Computed values

Bi₄Sb₄S₆TeSe₅ (space group Pm) by HSE06+D3(BJ) (remark: doubtful: it includes the strain energy of another functional's geometry) → Bi₂Sb₂S₃Te₃–Bi₂Sb₂S₃Se₃ mixing energy (R3m endmembers as reference) 6.643 meV/atom